We ran r²SCAN+rVV10 on GdBiTe3 (space group R3m) and found that its volume is 34.9 Å³ per atom.
We ran DFT-r2SCAN on LiTlCl2 (space group Cmcm) and found that its volume is 25.7 Å³ per atom.